PET-OMat-S (machine-learned potential) run on Cs₂MoOF₅ (I4mm) finished: elastic constant C44 = 4.01 GPa, Poisson's ratio (Hill average) = 0.344, longitudinal speed of sound in a polycrystal = 2.171 km/s, transverse speed of sound in a polycrystal = 1.058 km/s, elastic Debye temperature = 124.6 K
PET-OMat-S (machine-learned potential) run on Pt2PdNi3 (P3m1) finished: elastic constant C44 = 63.25 GPa, Poisson's ratio (Hill average) = 0.333, longitudinal speed of sound in a polycrystal = 4.699 km/s, transverse speed of sound in a polycrystal = 2.352 km/s, elastic Debye temperature = 330.4 K
MACE-MPA-0 (machine-learned potential) run on YFe₄As₂ (P4₂/mnm) finished: elastic constant C44 = 63.16 GPa, Poisson's ratio (Hill average) = 0.303, longitudinal speed of sound in a polycrystal = 4.827 km/s, transverse speed of sound in a polycrystal = 2.566 km/s, elastic Debye temperature = 351.4 K
PET-MAD-S 1.6 (machine-learned potential) run on B₄As₃P (P6₃mc) finished: elastic constant C44 = 107.3 GPa, highest zone-centre vibration of the computed cell = 759.9 cm⁻¹, energy of mixing from BP and BAs in the P63mc structure = 11.42 meV/atom, Poisson's ratio (Hill average) = 0.148, Vickers hardness (empirical estimate) = 19.36 GPa, longitudinal speed of sound in a polycrystal = 8.116 km/s
SevenNet-l3i5 (machine-learned potential) run on Nb3V3GeSi2 (P-62m) finished: elastic constant C44 = 103.2 GPa, highest zone-centre vibration of the computed cell = 371.7 cm⁻¹, Poisson's ratio (Hill average) = 0.318, longitudinal speed of sound in a polycrystal = 6.345 km/s, transverse speed of sound in a polycrystal = 3.276 km/s, elastic Debye temperature = 442.7 K
DFT-HSE06 run on Cs₄MgP₂ (R3̄m) finished: elastic constant C44 = 3.56 GPa, Poisson's ratio (Hill average) = 0.315, longitudinal speed of sound in a polycrystal = 2.481 km/s, transverse speed of sound in a polycrystal = 1.289 km/s, elastic Debye temperature = 119.7 K
PET-MAD-S 1.6 (machine-learned potential) run on MgZr2N (R3m) finished: elastic constant C44 = 31.53 GPa, Poisson's ratio (Hill average) = 0.285, longitudinal speed of sound in a polycrystal = 5.599 km/s, transverse speed of sound in a polycrystal = 3.072 km/s, elastic Debye temperature = 388.6 K
PET-MAD-S 1.6 (machine-learned potential) run on Sr₂Pd₄AuGa₃ (P4̄m2) finished: elastic constant C44 = 20.19 GPa, Poisson's ratio (Hill average) = 0.408
MACE-MPA-0 (machine-learned potential) run on TiPdAl (P63/mmc) finished: elastic constant C44 = 30.49 GPa, Poisson's ratio (Hill average) = 0.339, longitudinal speed of sound in a polycrystal = 5.409 km/s, transverse speed of sound in a polycrystal = 2.671 km/s, elastic Debye temperature = 358.9 K
DFT-PBEsol run on InGaAlAs₃ (P3m1) finished: elastic constant C44 = 30.16 GPa, Poisson's ratio (Hill average) = 0.277, Vickers hardness (empirical estimate) = 5.199 GPa, longitudinal speed of sound in a polycrystal = 4.768 km/s, transverse speed of sound in a polycrystal = 2.650 km/s, elastic Debye temperature = 302.0 K
DFT-PBEsol run on Ca₃PClBr₂ (P4/mmm) finished: elastic constant C44 = 18.80 GPa, Poisson's ratio (Hill average) = 0.233, longitudinal speed of sound in a polycrystal = 5.031 km/s, transverse speed of sound in a polycrystal = 2.967 km/s, elastic Debye temperature = 325.7 K
PET-OMat-S (machine-learned potential) run on PbSn₂Se₂Te (P3m1) finished: elastic constant C44 = 7.52 GPa, Poisson's ratio (Hill average) = 0.353, longitudinal speed of sound in a polycrystal = 2.584 km/s, transverse speed of sound in a polycrystal = 1.230 km/s, elastic Debye temperature = 132.1 K
PET-MAD-S 1.6+D3(BJ) (machine-learned potential) run on In₂GaP₂Sb (I4̄m2) finished: elastic constant C44 = 34.47 GPa, Poisson's ratio (Hill average) = 0.301, Vickers hardness (empirical estimate) = 4.263 GPa, longitudinal speed of sound in a polycrystal = 4.401 km/s, transverse speed of sound in a polycrystal = 2.346 km/s, elastic Debye temperature = 263.2 K
DFT (LDA) run on chalcopyrite ZnSnAs₂ (I4̄2d) finished: elastic constant C44 = 42.92 GPa, Poisson's ratio (Hill average) = 0.282, longitudinal speed of sound in a polycrystal = 4.383 km/s, transverse speed of sound in a polycrystal = 2.415 km/s, elastic Debye temperature = 274.4 K; vs expt.: transverse speed of sound = 2.49 km/s, Debye temperature = 271 K (from data near 4 K, thermal conductivity)
rev-vdW-DF2 run on SnPt2Se6 (P-31m) finished: elastic constant C44 = 4.50 GPa, Poisson's ratio (Hill average) = 0.287, hole mass (harmonic mean over directions) = 0.396 m_e
PET-OMAD-S (machine-learned potential) run on SrGa₅ (P6/mmm) finished: elastic constant C44 = 21.02 GPa, Poisson's ratio (Hill average) = 0.304, longitudinal speed of sound in a polycrystal = 3.516 km/s, transverse speed of sound in a polycrystal = 1.866 km/s, elastic Debye temperature = 227.3 K